DFT results

r2SCAN+U shifted to the HSE06 gap predicts that Ru2CoBa3O9 in P-3m1 has a calculated optical absorption onset relative to E_g of 0.24 eV, a direct absorption edge (α = 10 μm⁻¹) of 2.44 eV, an α_direct at λ = 589 nm of 0.00 per μm and a photovoltaic efficiency limit of a 0.5 μm film from direct optical transitions of 16.0 %.

r2SCAN predicts that KBaPO4 in Pnma has an average Bader volume of K of 18.7 Å3, an average Bader volume of Ba of 23.2 Å3, an average Bader volume of P of 2.8 Å3 and an average Bader volume of O of 16.1 Å3.

r2SCAN predicts that CaBiO4CF in Pcca has an electron mass parallel to the a-axis of 0.36 m_e and an electron effective mass along the c axis of 0.36 m_e.

r2SCAN+U+rVV10 predicts that Mn2KCs3Br8 in P-3m1 has a net spin moment of 0.00 Bohr magnetons per atom.

r2SCAN+rVV10 gives hexagonal Bi2Ge2Te5 an electric field gradient (EFG) V_zz at bismuth nuclei of 6.71 ×10²¹ V/m², a quadrupole asymmetry parameter for bismuth of 0.00, a size of the Bi NMR quadrupolar coupling C_Q of 68.5 MHz, a highest nuclear quadrupole resonance frequency of bismuth of 11.4 MHz, an electric field gradient (EFG) V_zz at germanium nuclei of -1.86 ×10²¹ V/m² and a quadrupole asymmetry parameter for germanium of 0.00.

HSE06 gives YbMnRhGe2 in I-4m2 a calculated bandgap of 0.00 eV.

r2SCAN gives RhNb6Ta5 in Cmmm a perceptual lightness L* of 83, a CIELAB red-green coordinate a* of 1, a yellowness (b*) of 5 and a metric chroma C*_ab of 5.

r2SCAN gives TiMo3 in P21/m an E_form of -0.14 eV atom⁻¹.

r2SCAN+rVV10 gives HfRaAs2 in R-3m an E_form of -1.17 eV atom⁻¹.

r2SCAN+U gives Na4AgCu3F12 in Im-3 an electric field gradient (EFG) V_zz at sodium nuclei of 0.51 ×10²¹ V/m², a quadrupole asymmetry parameter for sodium of 0.00, a size of the Na NMR quadrupolar coupling C_Q of 1.28 MHz, a highest nuclear quadrupole resonance frequency of sodium of 0.638 MHz, an electric field gradient (EFG) V_zz at silver nuclei of 0.00 ×10²¹ V/m² and an electric field gradient (EFG) V_zz at copper nuclei of -16.1 ×10²¹ V/m².

r2SCAN gives NbTi4C3N2 in R-3m a mean atomic volume of 10.1 Å³ per atom.

r2SCAN gives CuPd5Sb in P4/mmm a Pd 4d orbital occupancy per atom of 9.4, an occupied Pd 4d band centre relative to E_F of -2.64 eV, a Cu 3d orbital occupancy per atom of 9.8, an occupied Cu 3d band centre relative to E_F of -1.94 eV, a Sb 5s orbital occupancy per atom of 1.5 and an occupied Sb 5s band centre relative to E_F of -10.19 eV.